Calculated properties

Calculations on the (Zr_Al–V_N) defect complex in AlN (charge -1, spin 1/2, about Cs symmetry, nucleus: N with 4 Al at 1.88 to 1.92 Å, 4.12 Å from the atom with the most spin, mean of 2 alike) with r²SCAN on HSE06 geometries (remark: in a test radical the isotropic part was over 25% off the all-electron value) yield a ¹⁴N Fermi contact hyperfine constant of 3.56 MHz and an axial part b of the ¹⁴N hyperfine interaction (A∥ = a_iso + 2b) of 0.64 MHz.